{"compound": "ScIn₆Se₂S₆", "space_group": "Fm-3m, #225", "method": "DFT (r2SCAN)", "ΔH_f [eV per atom]": -0.8}
{"compound": "NaLiSi12C12", "space_group": "P3m1", "method": "DFT (r2SCAN)", "ΔH_f [eV per atom]": -0.2}
{"compound": "Os4Al4Ge3", "space_group": "P-4c2", "method": "DFT (r2SCAN)", "ΔH_f [eV per atom]": -0.3}
{"compound": "Li2Sr5Ca10Si4S18", "space_group": "P3m1", "method": "r²SCAN+rVV10", "ΔH_f [eV per atom]": -2.1}
{"compound": "Tl2CdO2", "space_group": "P-3m1", "method": "r²SCAN+rVV10", "ΔH_f [eV per atom]": -0.9}
{"compound": "CdBe₄Te₅", "space_group": "P-4m2, #115", "method": "r²SCAN+rVV10", "ΔH_f [eV per atom]": -0.4}
{"compound": "V2O3", "space_group": "Ibca", "method": "r²SCAN+U", "ΔH_f [eV per atom]": -2.5, "expt.": "V2O3 (R-3c): formation enthalpy = -290 kcal/mol (298 K)"}
{"compound": "TiGe7O16", "space_group": "Cmmm", "method": "DFT (r2SCAN)", "ΔH_f [eV per atom]": -2.0}
{"compound": "Sr₂MgH₂O₂", "space_group": "I4/mmm, #139", "method": "hybrid DFT (HSE06)", "ΔH_f [eV per atom]": -1.8}
{"compound": "Cu₁₀Mn₃S₈", "space_group": "Cc, #9", "method": "DFT (r2SCAN)", "ΔH_f [eV per atom]": -0.5}
{"compound": "HfZrN₂", "space_group": "R-3m, #166", "method": "DFT (r2SCAN)", "ΔH_f [eV per atom]": -1.9}
{"compound": "Al₃SiBC₂", "space_group": "R3m, #160", "method": "HSEsol", "ΔH_f [eV per atom]": -0.1}